Calculated properties

Nb20GdLi3O32 [#1] was studied in DFT-r2SCAN (remark: the magnetic order is undecided), where its net moment equals 0.16 μB/atom.
Ga3Mo2S7 [P-6] was studied in DFT-r2SCAN, where its net moment equals 0.00 μB/atom.
Within DFT-r2SCAN, HgNa4Te2 [#123] is found to have a net moment of 0.00 μB/atom.
Within r2SCAN+U, La2NiGeO6 [R-3] is found to have a net moment of 0.00 μB/atom.
Within DFT-r2SCAN, CrCoSr2O8 [#2] is found to have a net moment of 0.08 μB/atom.
Within DFT-r2SCAN, AlNbRu2 [#225] is found to have a net moment of 0.00 μB/atom.
lithium indate [#3] was studied in DFT-r2SCAN, where its net moment equals 0.00 μB/atom.
ScBiO4 [#13] was studied in HSE06+D3, where its net moment equals 0.00 μB/atom.
Within DFT-r2SCAN, Ir2BaC [#123] is found to have a net moment of 0.00 μB/atom.
Within r2SCAN+rVV10, Au2BaO2 [#141] is found to have a net moment of 0.00 μB/atom.
SrCaTi2O6 [Cmcm] was studied in DFT-r2SCAN, where its net moment equals 0.00 μB/atom.
Sr2BaAs2 [#164] was studied in DFT-r2SCAN, where its net moment equals 0.00 μB/atom.
Within DFT-HSE06, Al2Mg2O5 [#51] is found to have a net moment of 0.00 μB/atom.
Within DFT-HSE06, ScLa3O6 [#14] is found to have a net moment of 0.00 μB/atom.
Pd3NiSr4B4N4 [#49] was studied in DFT-r2SCAN, where its net moment equals 0.00 μB/atom.
Within DFT-r2SCAN, AlZn2Ti [#123] is found to have a net moment of 0.00 μB/atom.
Within DFT-r2SCAN, Ga4ZnCd2Cu4Na [#127] is found to have a net moment of 0.00 μB/atom.
Within DFT-r2SCAN, Mn4Y3CaSrK3O16 [#4] is found to have a net moment of 0.00 μB/atom.
Within DFT-r2SCAN, YRuSi2 [Cmcm] is found to have a net moment of 0.00 μB/atom.
Sn5In36CuNi17Na [#1] was studied in DFT-PBEsol, where its net moment equals 0.00 μB/atom.
GeIrO2 [#147] was studied in DFT-r2SCAN, where its net moment equals 0.00 μB/atom.
Within r2SCAN+rVV10, MnNa2TeO6 [#163] is found to have a net moment of 0.00 μB/atom.
Sn2KCsO3 [#166] was studied in DFT-r2SCAN, where its net moment equals 0.00 μB/atom.
Within r2SCAN+rVV10, TaCoTe4 [#31] is found to have a net moment of 0.00 μB/atom.